DFT-PBEsol run on VSi2, (0001) film, about 10 Å thick, with Nb for the outermost V (remark: doubtful) finished: mean distance to the closest neighbouring atom = 2.493 Å, thickness t measured between outermost atomic centres = 8.569 Å, substituent–host NN distance in the slab = 2.549 Å
DFT-PBE run on Al2Ga3Sb5 (#119), (100) facet, 8.8 Å film finished: mean distance to the closest neighbouring atom = 2.682 Å, film thickness (nucleus to nucleus) = 7.219 Å, minimum atomic pair distance r_min = 2.666 Å
DFT-PBE run on orthorhombic PtSi (Pnma), (100) surface, 8.5 Å film finished: mean distance to the closest neighbouring atom = 2.407 Å, film thickness (nucleus to nucleus) = 7.454 Å, minimum atomic pair distance r_min = 2.370 Å
DFT-PBEsol run on TlNa4Cl4Br (#166), (11-20) facet, 8.1 Å film finished: mean distance to the closest neighbouring atom = 2.753 Å, film thickness (nucleus to nucleus) = 6.487 Å, minimum atomic pair distance r_min = 2.678 Å
DFT-PBEsol run on AlIn2Sb3 (#156), (11-20) facet, 6.8 Å film finished: mean distance to the closest neighbouring atom = 2.745 Å, film thickness (nucleus to nucleus) = 5.204 Å, minimum atomic pair distance r_min = 2.648 Å
DFT-PBEsol run on BeCo (Pm-3m), (110) surface, 14.5 Å film finished: mean distance to the closest neighbouring atom = 2.207 Å, film thickness (nucleus to nucleus) = 12.73 Å, minimum atomic pair distance r_min = 2.192 Å
PBE+D3(BJ) run on Sb2Te3 (#166), 2D sheet, 3 layers finished: mean distance to the closest neighbouring atom = 3.023 Å, thickness t measured between outermost atomic centres = 27.40 Å, mean interlayer spacing ⟨d⟩ = 10.02 Å
DFT-PBE run on half-Heusler BiPdCe, (110) facet, 12.1 Å film finished: mean distance to the closest neighbouring atom = 2.886 Å, film thickness (nucleus to nucleus) = 9.940 Å, minimum atomic pair distance r_min = 2.768 Å